DFT results

Calculations on Be on Ga's site next to Mn on Ga's site in wurtzite GaN (P63mc) (charge -1, spin 2, about Cs symmetry, nucleus: Ga with 4 N at 1.95 to 1.96 Å, 3.18 Å from the atom with the most spin) with r2SCAN on HSE06 geometries (remark: the isotropic part lacks core polarization; in a test radical the isotropic part was over 25% off the all-electron value) yield a gallium-69 contact hyperfine constant of 12.2 MHz and an anisotropic part (A∥ − a$_{iso}$)/2 of the ⁶⁹Ga hyperfine interaction of 0.70 MHz.